DFT results

clean Rh(111), surface Rh atom (bonded to 9 Rh, and to Sn of the adsorbate; level with the adsorbate-free surface's top heavy atom; one of 2 alike) beside intact adsorbed Sn(NMe2)4, θ = 1.01 nm⁻² / r2SCAN+rVV10 (remark: partly dissociated, with a bond stretched by over 18%; at best metastable, as a reacted form is lower) / lower end of the Rh–Rh bond-length range: 2.65 angstrom / longest Rh-Rh bond distance: 2.73 angstrom / interatomic distance of the Rh-Sn bond (substrate to adsorbate): 2.71 angstrom